First-principles data

## BaAl2As2O7 in R32
r2SCAN results
energy of formation: -2.54 eV/atom

## ScFeP in Pnma
r2SCAN results
energy of formation: -1.07 eV/atom

## MnGaSi in I4/mmm
r2SCAN results
energy of formation: -0.11 eV/atom

## MnTi3V2(PO4)6 in R3
r2SCAN+U results
energy of formation: -2.69 eV/atom

## ErCo3Ga2 in P6/mmm
r2SCAN results
energy of formation: -0.33 eV/atom

## NiBe4Al in F-43m
r2SCAN results
energy of formation: -0.31 eV/atom

## Ba3PbCl8 in Pm
r2SCAN results
energy of formation: -2.55 eV/atom

## Ag2HgSnTe2S2 in C2
r2SCAN+rVV10 results
energy of formation: -0.21 eV/atom